tetragonal barium tungstate (BaWO4) [I-42m] was studied in r2SCAN, where its V/N equals 18.8 Å³ per atom. Within r2SCAN, tetragonal Au5Cu2In3Pd2 [P4/mmm] is found to have a V/N of 16.9 Å³ per atom. orthorhombic Ba4FI4P [I222] was studied in r²SCAN+rVV10, where its net magnetic moment μ equals 0.00 μ_B/atom. Eu2MgPd2 [Immm] was studied in PBE, where its volumetric mass density equals 7.40 g/cc, its formation energy with respect to competing phases equals -1 meV per atom, its E_coh per atom equals 3.22 eV per atom and its N(E_F) equals 0.83 per eV per atom. Within r²SCAN+U, orthorhombic AlCrO4V [Imma] is found to have a net magnetic moment μ of 0.00 μ_B/atom. rhombohedral F6Li4Zn [R3] was studied in r2SCAN, where its ΔH_f equals -2.98 eV per atom. orthorhombic CuZnZr [Imma] (compare: structure) was studied in PBEsol against the same structure, where its relative energy ΔE_PBEsol referenced to the lower-energy structure reported for the trial equals 53 meV per atom. cubic CrF6Gd [Fm-3m] was studied in PBE, where its maximum local moment m_max equals 6.78 Bohr magnetons, its magnetic polarization J equals 0.33 T and its ferromagnetic stabilization energy relative to the lowest competing magnetic order equals -8 meV per magnetic atom. monoclinic Au2CuS2Tl [C2/m] was studied in HSE06, where its calculated electronic band gap equals 1.45 eV. Within r2SCAN, monoclinic BLi9N4 [C2/m] is found to have a net magnetic moment μ of 0.00 μ_B/atom. Bi2MgSe2S2 [R-3m] was studied in HSE06+D3, where its ΔH_f equals -0.75 eV per atom. Within HSE06, monoclinic BeH4O4Sr [Cc] is found to have a calculated direct band gap of 6.55 eV. Within HSE06, tetragonal BeC4K2 [I-42d] is found to have a calculated electronic band gap of 4.80 eV. Within r2SCAN, trigonal Cu2Mg2Sb3Sm [P3m1] is found to have a volumetric mass density of 6.35 g/cc and a N(E_F) of 0.14 per eV per atom. Within r2SCAN, trigonal H5KMn2 [P321] is found to have a maximum local moment m_max of 3.26 Bohr magnetons, a magnetic polarization J of 0.00 T and a ferromagnetic stabilization energy relative to the lowest competing magnetic order of -164.8 meV per magnetic atom. Mg2AgTl [Cmcm] was studied in r2SCAN, where its net magnetic moment μ equals 0.00 μ_B/atom.